Computed values

| formula | case | functional | remark | result |
|---|---|---|---|---|
| vacuum-separated ZrO$_{2}$ (100) slab containing 8 cation planes and constructed from the tetragonal structure (space group P42/nmc) | Miller indices referred to a 3.6 × 3.6 × 5.2 Å cell, 2 H$_{2}$O adsorbed per 37 Å² surface cell on each side | one-shot HSE06 on r2SCAN+rVV10 orbitals and geometries | the same calculation in r2SCAN+rVV10 missed its lab check; rough, as the bare film leaves this phase | average adsorption energy E$_{ads}$ per H$_{2}$O molecule, referenced to the clean slab (negative if favourable) -1.153 eV |
| freestanding (001)-oriented HfO$_{2}$ thin film 2 cation layers thick, cut from the ferroelectric orthorhombic Pca2_1 phase | bulk P ∥ c, 2 H$_{2}$O/face taken up in a 26 Å² cell, P+ and P− faces as cut | r2SCAN on r2SCAN+rVV10 geometries | the same calculation in r2SCAN+rVV10 missed its lab check; the film left that phase as it relaxed, and what it became depends on the search; rough, as the bare film leaves this phase | average adsorption energy E$_{ads}$ per H$_{2}$O molecule, referenced to the clean slab (negative if favourable) -1.366 eV |
| a free-standing (011) film of 8 cation layers cut from polar orthorhombic (Pca21) Hf0.5Zr0.5O2 | polar axis c, Hf and Zr in alternate planes, in-plane lattice relaxed, with areas as cut, with 1 × (OH⁻ added on the positive face and H⁺ added on the negative face) per 37 Å² cell | r2SCAN+rVV10 | not checked against measurements; rough, as the bare film leaves this phase | total-energy change per pair of compensating surface charges, relative to the bare film, with H$_{2}$O consumed (negative if favored) 0.042 eV |